Computed values

According to r2SCAN+rVV10, AuSb (20-21) (P6_3/mmc) has a surface energy σ of 0.60 J/m^2. According to r2SCAN+rVV10, the (0001) surface of K2SO3 (P-3m1) has a surface energy σ of 0.41 J/m^2.